Formula	Symmetry	Functional	Direct absorption coefficient at 589 nm [per μm]	Limiting efficiency of a 0.5-micrometre-thick solar cell based on the direct absorption spectrum [%]
(NH$_4$)$_2$PdBr$_6$	Fm-3m	r2SCAN+rVV10 shifted to the HSE06 gap	11	15.4
Cs$_2$FeCr(CN)$_6$	Fm-3m	r2SCAN shifted to the HSE06 gap	4.7	10.0
pyrite-type CdSe$_2$	-	r2SCAN+rVV10 shifted to the HSE06 gap	14	23.0
RbAsCl$_6$	F-43m	r2SCAN+rVV10 shifted to the HSE06 gap	0.00	6.9
AgFeCr4Se8	F-43m	r2SCAN shifted to the HSE06 gap	29	11.7
PtSbAs	P2$_1$3	r2SCAN shifted to the HSE06 gap	50	5.6
MoSAt	F-43m	r2SCAN+rVV10 shifted to the HSE06 gap	4.2	15.1
NaThCoH$_6$	F-43m	r2SCAN shifted to the HSE06 gap	0.00	12.6
Ba2OsO6	Fm-3m	r2SCAN shifted to the HSE06 gap	0.00	10.5
Ag$_3$VSe$_4$	P-43m	r2SCAN+rVV10 shifted to the HSE06 gap	3.8	16.0
TiTcFeSb	F-43m	r2SCAN shifted to the HSE06 gap	7.3	18.7
KAmO$_3$	Pm-3m	r2SCAN shifted to the HSE06 gap	0.00	9.5
CoAlCr$_4$S$_8$	F-43m	r2SCAN shifted to the HSE06 gap	31	31.0
half-Heusler NbCoGe	-	r2SCAN shifted to the HSE06 gap	6.5	17.7
Hg2Ni2OF6	Fd-3m	r2SCAN+U shifted to the HSE06 gap	0.00	2.0
thallium tantalum selenide	I-43m	r2SCAN shifted to the HSE06 gap + spin-orbit coupling	0.00	11.7
CdSc2Se4	Fd-3m	r2SCAN+rVV10 shifted to the HSE06 gap	1.0	24.2
MgCd3Te4	P-43m	r2SCAN shifted to the HSE06 gap + spin-orbit coupling	3.1	25.5
Cs$_2$NaInH$_6$	Fm-3m	r2SCAN shifted to the HSE06 gap	0.00	0.6
GdIrZn$_4$	F-43m	r2SCAN shifted to the HSE06 gap	49	22.3
SrCaSi	F-43m	r2SCAN shifted to the HSE06 gap	11	29.8
Ag$_3$InTiSe$_4$	P-43m	r2SCAN+rVV10 shifted to the HSE06 gap	0.00	11.7
Rb$_4$AgNp$_3$O$_{12}$	Im-3m	r2SCAN shifted to the HSE06 gap	0.00	1.9
Tb$_3$Cu$_3$Sb$_4$	I-43d	r2SCAN shifted to the HSE06 gap	57	15.9